Computed values

We ran r2SCAN on N5 Nb1 Ti4 (I4/mmm) and found that its volumetric mass density is 6.004 g/cm³, its mean NN distance is 2.110 angstrom, its a is 3.030 angstrom, its length of lattice vector c is 21.35 angstrom and its ⟨d$_{NN}$⟩ (Nb site, 6-fold coordination) is 2.157 angstrom.

When Ba2Rh2Zn (Immm) is calculated with r2SCAN, the volumetric mass density is 7.348 g/cm³, the mean NN distance is 2.829 angstrom, the a is 4.242 angstrom, the b lattice parameter is 6.064 angstrom, the length of lattice vector c is 9.591 angstrom and the minimum nearest-neighbour distance for Rh is 2.557 angstrom.

We ran PBEsol on Bi2 Cu2 In1 (P2$_1$/m) and found that its volumetric mass density is 9.829 g/cm³, its mean NN distance is 2.700 angstrom, its a is 5.498 angstrom, its b lattice parameter is 4.287 angstrom, its length of lattice vector c is 9.466 angstrom and its lattice parameter β (conventional cell) is 91.91 deg.

We ran r2SCAN on Au1 Co6 In4 Ni1 (P3m1) and found that its volumetric mass density is 9.979 g/cm³, its mean NN distance is 2.557 angstrom, its a is 4.310 angstrom, its length of lattice vector c is 11.05 angstrom and its ⟨d$_{NN}$⟩ (Ni site, 14-fold coordination) is 2.874 angstrom.

We ran r2SCAN on Co3 Cu2 Fe3 (Cmmm) and found that its volumetric mass density is 8.578 g/cm³, its mean NN distance is 2.491 angstrom, its a is 6.884 angstrom, its b lattice parameter is 7.296 angstrom, its length of lattice vector c is 3.634 angstrom and its ⟨d$_{NN}$⟩ (Co site, 12-fold coordination) is 2.526 angstrom.

When Ag1 Ba2 Fe2 N3 (Cc) is calculated with HSE06, the volumetric mass density is 6.075 g/cm³, the mean NN distance is 2.153 angstrom, the a is 7.102 angstrom, the b lattice parameter is 11.83 angstrom, the length of lattice vector c is 6.982 angstrom and the lattice parameter β (conventional cell) is 91.71 deg.

We ran r2SCAN on Fe1 Pt1 Ta1 Ti1 (F$\bar{4}$3m) and found that its volumetric mass density is 12.99 g/cm³, its mean NN distance is 2.711 angstrom, its a is 6.260 angstrom and its ⟨d$_{NN}$⟩ (Pt site, 8-fold coordination) is 2.711 angstrom.

We ran r2SCAN on BaIr2Ga5 (Immm) and found that its volumetric mass density is 8.762 g/cm³, its mean NN distance is 2.578 angstrom, its a is 4.229 angstrom, its b lattice parameter is 7.173 angstrom, its length of lattice vector c is 10.88 angstrom and its mean distance between the Ga site and its first-shell neighbors is 2.519 angstrom.

When N2 Ru1 V1 Zr1 (R3m) is calculated with r2SCAN, the volumetric mass density is 7.509 g/cm³, the mean NN distance is 2.094 angstrom, the a is 3.150 angstrom, the length of lattice vector c is 20.94 angstrom and the ⟨d$_{NN}$⟩ (V site, 3-fold coordination) is 2.097 angstrom.

When Cu3 Ga1 (Fm$\bar{3}$m) is calculated with r2SCAN, the volumetric mass density is 8.872 g/cm³, the mean NN distance is 2.511 angstrom, the a is 5.798 angstrom and the ⟨d$_{NN}$⟩ (Cu site, 8-fold coordination) is 2.511 angstrom.

When ordered CdSe$_{0.5}$Te$_{0.5}$ (Amm2) is calculated with r2SCAN+rVV10 (remark: doubtful: two programs disagree under rev-vdW-DF2), the volumetric mass density is 6.476 g/cm³ and the length of lattice vector c is 13.61 angstrom.

We ran r2SCAN on Cu9 Ge1 In2 (P4/mmm) and found that its volumetric mass density is 9.080 g/cm³, its mean NN distance is 2.617 angstrom, its a is 3.770 angstrom, its length of lattice vector c is 11.25 angstrom and its ⟨d$_{NN}$⟩ (In site, 12-fold coordination) is 2.692 angstrom.

When Ga4 La2 Sc1 Zr1 (P4/mmm) is calculated with r2SCAN, the volumetric mass density is 6.406 g/cm³, the mean NN distance is 2.964 angstrom, the a is 5.073 angstrom, the length of lattice vector c is 6.978 angstrom and the ⟨d$_{NN}$⟩ (Zr site, 8-fold coordination) is 2.907 angstrom.

When HgZn3Se2Te2 (Pmm2) is calculated with PBEsol, the volumetric mass density is 6.313 g/cm³, the mean NN distance is 2.550 angstrom, the a is 4.213 angstrom, the b lattice parameter is 4.234 angstrom, the length of lattice vector c is 11.94 angstrom and the ⟨d$_{NN}$⟩ (Hg site, 4-fold coordination) is 2.718 angstrom.

When Ge2 N8 Si3 Zr1 (Pm) is calculated with r2SCAN, the volumetric mass density is 4.259 g/cm³, the mean NN distance is 1.775 angstrom, the a is 7.891 angstrom, the b lattice parameter is 3.039 angstrom, the length of lattice vector c is 7.914 angstrom and the lattice parameter β (conventional cell) is 117.2 deg.

When Co3 Ir4 (I4/mmm) is calculated with PBEsol, the volumetric mass density is 17.85 g/cm³, the mean NN distance is 2.537 angstrom, the a is 2.659 angstrom, the length of lattice vector c is 24.88 angstrom and the ⟨d$_{NN}$⟩ (Co site, 12-fold coordination) is 2.573 angstrom.

We ran HSE06 on As3 Br2 Na1 O4 (Amm2) and found that its volumetric mass density is 4.916 g/cm³, its mean NN distance is 2.226 angstrom, its a is 5.075 angstrom, its b lattice parameter is 5.094 angstrom, its length of lattice vector c is 12.32 angstrom and its ⟨d$_{NN}$⟩ (As site, 4-fold coordination) is 1.993 angstrom.

We ran PBEsol on Fe1 Ni3 (I4/mmm) and found that its volumetric mass density is 9.088 g/cm³, its mean NN distance is 2.464 angstrom, its a is 3.485 angstrom, its length of lattice vector c is 6.979 angstrom and its ⟨d$_{NN}$⟩ (Fe site, 12-fold coordination) is 2.465 angstrom.

When Ru1 Ta6 W5 (Immm) is calculated with r2SCAN, the volumetric mass density is 17.55 g/cm³, the mean NN distance is 2.776 angstrom, the a is 4.549 angstrom, the b lattice parameter is 6.433 angstrom, the length of lattice vector c is 13.61 angstrom and the ⟨d$_{NN}$⟩ (Ru site, 8-fold coordination) is 2.778 angstrom.

When TiRuRhB (F-43m) is calculated with r2SCAN, the volumetric mass density is 8.999 g/cm³, the mean NN distance is 2.506 angstrom, the a is 5.788 angstrom and the ⟨d$_{NN}$⟩ (B site, 8-fold coordination) is 2.506 angstrom.

When Al1 Hg2 Li1 Se4 (I$\bar{4}$2m) is calculated with r2SCAN, the volumetric mass density is 5.941 g/cm³, the mean NN distance is 2.488 angstrom, the a is 6.045 angstrom, the length of lattice vector c is 11.49 angstrom and the ⟨d$_{NN}$⟩ (Li site, 4-fold coordination) is 2.572 angstrom.

When As1 Mo2 N1 (Pmm2) is calculated with r2SCAN, the volumetric mass density is 8.842 g/cm³, the mean NN distance is 2.327 angstrom, the a is 2.993 angstrom, the b lattice parameter is 3.060 angstrom, the length of lattice vector c is 17.27 angstrom and the ⟨d$_{NN}$⟩ (N site, 6-fold coordination) is 2.243 angstrom.

We ran PBEsol on Cr3 In4 Mn4 Mo4 W1 (P$\bar{4}$3m) and found that its volumetric mass density is 10.02 g/cm³, its mean NN distance is 2.640 angstrom, its a is 6.149 angstrom and its ⟨d$_{NN}$⟩ (In site, 14-fold coordination) is 2.839 angstrom.

When Cu1 Ga2 Sb1 Se2 (I$\bar{4}$m2) is calculated with r2SCAN, the volumetric mass density is 5.516 g/cm³, the mean NN distance is 2.479 angstrom, the a is 4.116 angstrom, the length of lattice vector c is 17.15 angstrom and the ⟨d$_{NN}$⟩ (Sb site, 4-fold coordination) is 2.599 angstrom.

We ran r2SCAN on CrZn3 (I4/mmm) and found that its volumetric mass density is 7.235 g/cm³, its mean NN distance is 2.675 angstrom, its a is 3.874 angstrom, its length of lattice vector c is 15.18 angstrom and its ⟨d$_{NN}$⟩ (Zn site, 12-fold coordination) is 2.721 angstrom.

We ran r2SCAN on Co1 Ni2 Ta1 (Pmmn) and found that its volumetric mass density is 12.47 g/cm³, its mean NN distance is 2.501 angstrom, its a is 4.120 angstrom, its b lattice parameter is 5.053 angstrom, its length of lattice vector c is 4.571 angstrom and its minimum nearest-neighbour distance for Ni is 2.491 angstrom.

We ran r2SCAN on C1 In1 N2 Ti4 (P$\bar{6}$m2) and found that its volumetric mass density is 5.910 g/cm³, its mean NN distance is 2.225 angstrom, its a is 3.034 angstrom, its length of lattice vector c is 12.21 angstrom and its ⟨d$_{NN}$⟩ (In site, 12-fold coordination) is 3.004 angstrom.

When Mo1 Pt4 S6 Se4 (P3m1) is calculated with r2SCAN+rVV10, the volumetric mass density is 7.687 g/cm³, the mean NN distance is 2.440 angstrom, the a is 3.561 angstrom and the ⟨d$_{NN}$⟩ (Mo site, 6-fold coordination) is 2.528 angstrom.

We ran r2SCAN on Ba1 Hf2 O6 Sr1 (P4/mmm) and found that its volumetric mass density is 7.963 g/cm³, its mean NN distance is 2.237 angstrom, its a is 5.848 angstrom, its length of lattice vector c is 4.133 angstrom and its ⟨d$_{NN}$⟩ (Hf site, 6-fold coordination) is 2.067 angstrom.

When Mo5 Nb2 (C2/m) is calculated with r2SCAN, the volumetric mass density is 9.720 g/cm³, the mean NN distance is 2.738 angstrom, the a is 10.11 angstrom, the b lattice parameter is 3.188 angstrom, the length of lattice vector c is 7.126 angstrom and the lattice parameter β (conventional cell) is 98.12 deg.

We ran rVV10 on Cl2 F2 Ru1 (Cmmm) (remark: not the ground state) and found that its volumetric mass density is 3.894 g/cm³, its mean NN distance is 2.092 angstrom, its a is 6.892 angstrom, its b lattice parameter is 7.303 angstrom, its length of lattice vector c is 3.558 angstrom and its ⟨d$_{NN}$⟩ (Cl site, 2-fold coordination) is 2.396 angstrom.

We ran PBEsol on AuNiPd2 (P3m1) and found that its volumetric mass density is 13.58 g/cm³, its mean NN distance is 2.622 angstrom, its a is 2.752 angstrom, its length of lattice vector c is 8.732 angstrom and its mean distance between the Pd site and its first-shell neighbors is 2.730 angstrom.